Computed values

Calculations on YZn4Al4P8 (P-3m1) with r2SCAN yield a magnetic moment of 0.00 μ_B/atom.

With r2SCAN, we obtain for ZnGa2TiN4 (P2_1) a r2SCAN Boltzmann-transport lattice thermal conductivity κl along the best-conducting direction at 300 K of 48.42 W/m·K, a MFP below which phonons contribute 50% of κ_lat at 300 K (r²SCAN, BTE) of 310.1 nm, an average LTC at 300 K excluding isotope scattering, from r2SCAN Boltzmann transport calculations of 44.84 W/m·K and a τ_4ph⁻¹/τ_tot⁻¹ for heat-carrying modes (r2SCAN-BTE, T = 300 K) of 4 %.

Calculations on Cs2InSbCl6 (Fm-3m) with HSE06 yield a computed band gap of 1.38 eV.

Calculations on BaSe3 (P-42_1m) with r²SCAN+rVV10 yield a hole effective mass in the heaviest direction of 2.36 mₑ, a vertical energy spacing from the valence band edge to the next band below of 0.00 eV, a minimum interband spacing to the next-higher band over near-edge electron states of 0.11 eV, a minimum VB1–VB2 splitting over states near the VBM of 0.00 eV, a magnitude of the exchange splitting of the conduction band edge of 0.00 eV and a splitting between the spin-up and spin-down valence band maxima of 0.00 eV.

With r2SCAN, we obtain for GeMoN2S (P3m1) a calculated density of 5.50 g/cc, a decomposition energy (negative if stable) of -6 meV/atom and an E_coh of 4.92 eV/atom.

In the lab, KIO3 (P1) shows an optical gap of 4.02 eV (single crystal, 298 K, optical absorption edge). Calculations on KIO3 (P-42_1c) with HSE06 yield a computed Eg (direct) of 4.12 eV.

With r²SCAN with spin-orbit coupling, we obtain for CuI (P4/nmm) a spin splitting at the top of the valence band with the r2SCAN meta-GGA of 0.000 meV, an αR (VBM, r2SCAN) of 0.00 eV Å, a r2SCAN spin splitting at the conduction band minimum of 0.000 meV, a r²SCAN conduction-band-edge Rashba constant of 0.00 eV Å and a valence-band-edge valley splitting calculated with r²SCAN of 0.000 meV.

As measured, YB2 (P6/mmm) has a density of 5.05 g/cm³ (AlB2 type, calculated from lattice parameters). With PBEsol, we obtain for AlB2-type YB2 a calculated density of 5.17 g/cc and a DOS at the Fermi level of 0.33 per eV per atom.

Calculations on LiAlCl4 (I-4) with r²SCAN+rVV10 yield a calculated density of 1.95 g/cc, a decomposition energy (negative if stable) of 5 meV/atom and an E_coh of 3.72 eV/atom.

Calculations on LuCu (Pm-3m) with r2SCAN yield a solar absorptance of a flat surface of 34 %, a −Re(ε)/Im(ε) at a wavelength of 555 nm of 0.42, a reflectance at 555 nm of 45 %, a daylight transmittance at a film thickness of 10 nm of 54 %, a difference in reflectivity between polarization directions at a wavelength of 555 nm of 0 points and an intermediate principal plasma energy normalized to the largest of 1.

Calculations on NaLiTe (P4/nmm) (carriers: electrons) with PBEsol, with HSE06's band energies yield an acoustic-mode share of the resistance to electron transport, to the nearest 5 percent of 0.0 % and a HSE06 electron DOS effective mass of 0.75 mₑ.

Calculations on ScOF (Imma) with HSE06 yield a low-frequency dielectric constant of 9.1.